Computed values

| formula | space group | method | remark | result |
|---|---|---|---|---|
| Zn3S2Te | P63mc | hybrid DFT (HSE06) | - | crystallographic density Dx 4.703 g/cm^3; average nearest-neighbor distance 2.396 angstrom; unit cell dimension a 4.005 angstrom; c lattice constant 19.72 angstrom; average of the 4 shortest interatomic distances from the Zn site 2.462 angstrom |
| LuPt5 | P6/mmm | PET-OMat-S (machine-learned potential) | - | E_f -0.65 eV per atom |
| W5Mo4Fe | P4/mmm | DFT (r2SCAN) | - | E_f 0.06 eV per atom |
| SrO6Br2 | C2/c | AM05 | doubtful | effective mass of electrons 1.21 m₀ |